Simulation summary

Crystal  System  Functional  Remark  Result
Al(CH3CH(CH2)CH3)2(Cp)* → Al(CH3CH(CH2)CH3)(Cp)* + CH3CH(CH2)CH3* on the Al/Ir-terminated IrAl(110) surface  -  rev-vdW-DF2  -  Al-C separation at the saddle point for the dissociating bond 3.64 Å; imaginary frequency of the transition state (magnitude, rigid slab) 41 cm^-1; net Bader charge of the adsorbate at the transition state -0.09 e; zero-point energy correction to the forward activation energy -0.05 eV
elementary step Al(CH3CH(CH2)CH3)(Cp)* → Al(CH3CH(CH2)CH3)* + (Cp)* on the mixed Al/Sc termination of Al3Sc(111)  -  rev-vdW-DF2  -  Al-C separation at the saddle point for the dissociating bond 2.35 Å; imaginary frequency of the transition state (magnitude, rigid slab) 23 cm^-1; zero-point energy correction to the forward activation energy 0.00 eV
reaction Al(CH3CH(CH2)CH3)2(CH3CH(CH3)O)* → Al(CH3CH(CH2)CH3)(CH3CH(CH3)O)* + CH3CH(CH2)CH3* on Al-terminated γ-TiAl(110)  -  rev-vdW-DF2  -  Al-C separation at the saddle point for the dissociating bond 2.50 Å; imaginary frequency of the transition state (magnitude, rigid slab) 87 cm^-1; net Bader charge of the adsorbate at the transition state -1.14 e; zero-point energy correction to the forward activation energy -0.01 eV
decomposition of surface-bound Al(C2H5)F to surface-bound AlF and C2H5 on aluminum-terminated Al3Ta(110)  -  rev-vdW-DF2  the saddle has no imaginary mode on a rigid slab; the saddle is mainly another motion than the bond's breaking  Al-C separation at the saddle point for the dissociating bond 3.34 Å; net Bader charge of the adsorbate at the transition state -0.92 e; zero-point energy correction to the forward activation energy -0.02 eV
Cp ligand loss from Al(N(CH3)2)2(Cp)* to give Al(N(CH3)2)2* and adsorbed Cp on the Al/Co-terminated (110) surface of CoAl  -  rev-vdW-DF2  -  Al-C separation at the saddle point for the dissociating bond 3.06 Å; imaginary frequency of the transition state (magnitude, rigid slab) 70 cm^-1; net Bader charge of the adsorbate at the transition state -0.37 e; zero-point energy correction to the forward activation energy -0.02 eV
elementary step AlH(CH3)2* → AlH(CH3)* + CH3* over the Al termination of θ-CuAl2(001) in the presence of 6.8 preadsorbed CH3 species per nm²  slab area 1.46 × 10⁻¹⁴ cm² per cell  rev-vdW-DF2  the saddle has no imaginary mode on a rigid slab; the surface itself rearranges; the layer rearranges into a higher form than its reference, and a lower one may exist  Al-C separation at the saddle point for the dissociating bond 3.30 Å; zero-point energy correction to the forward activation energy 0.00 eV
reaction Al(C2H5)3* → Al(C2H5)2* + C2H5* on Al/Ni-terminated NiAl(110) precovered with 3.0 (Cp) per nm²  slab area 1.64 × 10⁻¹⁴ cm² per cell  rev-vdW-DF2  -  Al-C separation at the saddle point for the dissociating bond 2.71 Å; imaginary frequency of the transition state (magnitude, rigid slab) 120 cm^-1; net Bader charge of the adsorbate at the transition state -0.20 e; zero-point energy correction to the forward activation energy 0.03 eV
decomposition of surface-bound Al(CH3)2Cl to surface-bound Al(CH3)Cl and CH3 on aluminum-terminated RuAl(100)  -  rev-vdW-DF2  -  Al-C separation at the saddle point for the dissociating bond 3.41 Å; imaginary frequency of the transition state (magnitude, rigid slab) 47 cm^-1; net Bader charge of the adsorbate at the transition state -1.50 e; zero-point energy correction to the forward activation energy -0.02 eV
Al(CH3)ClF(ads) → AlClF(ads) + CH3(ads) on mixed-terminated (Al/Rh) RhAl(110)  -  rev-vdW-DF2  -  Al-C separation at the saddle point for the dissociating bond 2.61 Å; imaginary frequency of the transition state (magnitude, rigid slab) 59 cm^-1; net Bader charge of the adsorbate at the transition state 0.08 e; zero-point energy correction to the forward activation energy -0.01 eV
reaction Al(CH3)(Cp)* → Al(Cp)* + CH3* on Al-terminated Al3Ti(110)  -  rev-vdW-DF2  -  Al-C separation at the saddle point for the dissociating bond 2.56 Å; imaginary frequency of the transition state (magnitude, rigid slab) 62 cm^-1; net Bader charge of the adsorbate at the transition state -0.87 e; zero-point energy correction to the forward activation energy -0.02 eV